Benchmark for NdBe13 (Fm-3c)

Density: calculated: r2SCAN 3.17 g/cm³ | measured: 3.126 g/cm³ (X-ray density)